r2SCAN meta-GGA gives Cu2SnS3 (Cmc21) a states at Fermi level with spin-orbit coupling of 0.003 per eV per atom.
r2SCAN meta-GGA predicts that Ti3Mo2Ir (Cmmm) has a states at Fermi level with spin-orbit coupling of 0.83 per eV per atom.